crystal & space group & system & functional & remark & result \\
\hline
m-HfO$_{2}$ & - & complex formed by an O self-interstitial and an O self-interstitial (O$_\text{i}$–O$_\text{i}$), charge +1, at a 3-fold site of O, C1 symmetry, local vibrational mode: the 2nd highest of 2 & r2SCAN & - & mode kinetic energy fraction on O at 1.40 Å from the defect's O 0.26; mode kinetic energy fraction on O at 1.48 Å from the defect's O 0.26; share of the mode's kinetic energy (on the defect's O with the longer distance to its nearest O) 0.25; share of the mode's kinetic energy (on the defect's O with the shorter distance to its nearest O) 0.22 \\
4H-SiC & P63mc & interstitial C next to interstitial O, 4H polytype, charge 0, C1 symmetry, local vibrational mode: the 6th highest of 6, in a phonon gap & r2SCAN & - & fractional contribution of the defect's oxygen atom to the kinetic energy of the mode 0.26; squared amplitude of the normalized mass-weighted eigenvector on a Si atom 1.72 Å from the defect C 0.19; squared amplitude of the normalized mass-weighted eigenvector on a Si atom 1.66 Å from the defect O 0.07; squared amplitude of the normalized mass-weighted eigenvector on a C atom 1.48 Å from the defect O 0.06; tilt of the defect O atom's oscillation direction away from the c-axis 76 degrees \\
alpha-quartz SiO2 & P3221 & vacancy of Si next to interstitial H, charge +1, C1 symmetry, local vibrational mode: the 3rd highest of 3 found about its light atoms, in a phonon gap & r2SCAN & further local modes may be missing; may depend on the cell's size and k-points & mode kinetic energy fraction on O at 0.96 Å from the defect's H 0.43; squared amplitude of the normalized mass-weighted eigenvector on a Si atom close to the defect 0.39; fractional contribution of the defect's hydrogen atom to the kinetic energy of the mode 0.10 \\